Ge4SSeTe2 (Pm), V_Ge^{0} center (next to 1 Se and 2 Te), 32-atom supercell, elemental reference states
functional: rVV10
defect formation enthalpy ΔHf: 1.06 eV

ScInGa2O6 (P-3m1), neutral O vacancy (next to 1 Ga and 3 In), 30-atom cell, from the pure elements
functional: DFT (PBE)
remark: doubtful: it includes the strain energy of another functional's geometry
defect formation enthalpy ΔHf: 3.96 eV

SnGe4Se2Te3 (Cm), V_Te^{0} center (site 1 of 3), 30-atom supercell, elemental reference states
functional: r2SCAN meta-GGA
defect formation enthalpy ΔHf: 2.35 eV

CoCuSn2 (P-3m1), Cu_Co^{0} center, 36-atom supercell, elemental reference states
functional: r2SCAN meta-GGA
defect formation enthalpy ΔHf: -0.30 eV

LaH2F (P6/mmm), V_F^{0} center, 32-atom supercell, elemental reference states
functional: SevenNet-0 (machine-learned potential)
defect formation enthalpy ΔHf: 5.38 eV

SnSi2 (P3m1), V_Si^{0} center (next to 1 Si and 3 Sn), supercell size: 24 atoms, chemical potential limit: Sn-rich
functional: PET-MAD-S 1.6 (machine-learned potential)
defect formation enthalpy ΔHf: 2.11 eV

W4Ge3Si5 (Pm), Si_W^{0} center (site 1 of 4), 24-atom supercell, elemental reference states
functional: DFT (PBE)
remark: doubtful: it includes the strain energy of another functional's geometry
defect formation enthalpy ΔHf: 4.27 eV

SnSi3Ge4 (P3m1), Si_i^{0} center, 32-atom supercell, elemental reference states
functional: r²SCAN+rVV10
defect formation enthalpy ΔHf: 2.50 eV

Ge3N4 (I-43d), V_Ge^{0} center, supercell size: 28 atoms, chemical potential limit: Ge-rich
functional: PBE+D3(BJ)
remark: doubtful: it includes the strain energy of another functional's geometry
defect formation enthalpy ΔHf: 7.40 eV

MgZnSiO4 (Imma), V_O^{0} center (next to 1 Mg, 2 Si and 1 Zn), 28-atom supercell, elemental reference states
functional: r2SCAN meta-GGA
defect formation enthalpy ΔHf: 6.09 eV

RbBe2BO3F2 (R32), V_Be^{0} center, 36-atom supercell, elemental reference states
functional: SevenNet-0+D3(BJ) (machine-learned potential)
defect formation enthalpy ΔHf: 9.23 eV

GaAlO3 (R32), F_i^{0} center, 40-atom supercell, elemental reference states
functional: LAK
remark: doubtful: it includes the strain energy of another functional's geometry
defect formation enthalpy ΔHf: 3.03 eV

WGeSi (I4mm), V_Si^{0} center, 27-atom supercell, elemental reference states
functional: DFT (PBEsol)
defect formation enthalpy ΔHf: 2.06 eV

ZrTaC2 (P4/mmm), Ta_Zr^{0} center, 32-atom supercell, elemental reference states
functional: DFT-LDA
remark: doubtful: it includes the strain energy of another functional's geometry
defect formation enthalpy ΔHf: 0.68 eV

Sc3AlN (Pm-3m), neutral N vacancy, 40-atom cell, from the pure elements
functional: MACE-MPA-0 (machine-learned potential)
defect formation enthalpy ΔHf: 4.63 eV

Ga4SbAs3 (P-43m), V_As^{0} center, 32-atom supercell, elemental reference states
functional: DFT (PBEsol)
defect formation enthalpy ΔHf: 2.69 eV

Li2NbSbO6 (R-3), V_Sb^{0} center, 40-atom supercell, elemental reference states
functional: DFT (PBE)
remark: doubtful: the cells may differ in a second way, such as a distortion that only some of them made, so their differences needn't come from the stated change
defect formation enthalpy ΔHf: 11.70 eV

Co2NiSi6 (P-3m1), Ni_Si^{0} center (next to 1 Co and 3 Ni), 36-atom supercell, elemental reference states
functional: SevenNet-l3i5 (machine-learned potential)
defect formation enthalpy ΔHf: 0.29 eV

wurtzite SiGe, Si_i^{0} center, supercell size: 48 atoms, chemical potential limit: Ge-rich
functional: DFT (PBE)
defect formation enthalpy ΔHf: 3.03 eV

RbKBrI (P4/mmm), V_Br^{0} center, 32-atom supercell, elemental reference states
functional: DFT (PBE)
defect formation enthalpy ΔHf: 4.03 eV

β-Si3N4, Si_i^{0} center, supercell size: 28 atoms, chemical potential limit: Si-rich
functional: DFT (PBEsol)
defect formation enthalpy ΔHf: 5.94 eV

c-Si, V_Si^{0} center, 32-atom supercell, elemental reference states
functional: SevenNet-l3i5 (machine-learned potential)
defect formation enthalpy ΔHf: 2.21 eV
expt.: Si (Fd-3m): vacancy formation energy = 3.6 eV (error 0.5 eV)

HfTi7Si8 (Pm), V_Si^{0} center (site 3 of 8), 32-atom supercell, elemental reference states
functional: r2SCAN meta-GGA
defect formation enthalpy ΔHf: 2.62 eV

WMoSSe3 (P3m1), S_Mo^{0} center, 24-atom supercell, elemental reference states
functional: PET-OMat-S+D3(BJ) (machine-learned potential)
defect formation enthalpy ΔHf: 5.29 eV